Calculated properties

A neutral nitrogen vacancy (V(N)) in GaN (gallium nitride) [P42/mnm] (32-atom cell, Ga-rich) was studied in r²SCAN+rVV10, where its formation energy equals 3.0 eV.
The (110) surface of Tl2ReCl2Br4 [C2/m] (11.5 Å film) was studied in DFT-HSE06 (remark: not the ground state), where its calculated band gap equals 2.4 eV.
Within r²SCAN+rVV10, the (001) surface of AuCuSeS3 [P21/m] (7.6 Å film) is found to have an electron affinity of 4.5 eV.
CoNi3Cu4 [P-4m2] was studied in DFT-r2SCAN, where its density of states within about 0.4 eV of the Fermi level equals 0.810 states/eV per atom, its spin polarisation near the Fermi level equals -57.79 % and its largest spin moment on one atom equals 1.958 μB.
Within r²SCAN+SOC, Pd substituting for Ir in Y4RuIr [C2/c] (1 in 4) is found to have a density of states within about 0.4 eV of the Fermi level of 0.799 states/eV per atom.
Within DFT (LDA), the (110) surface of HgGeSb2 [I-42d] (4.5 Å film) (remark: doubtful: it includes the strain energy of another functional's geometry) is found to have a surface energy of 0.5 J/m².
Within DFT-r2SCAN, LaNiCuAl2 [P4/nmm] is found to have a density of states within about 0.2 eV of the Fermi level of 0.787 states/eV per atom.
The (11-20) surface of CdSnAsSb [R3m] (4.4 Å film) was studied in DFT-HSE06, where its calculated band gap equals 1.4 eV.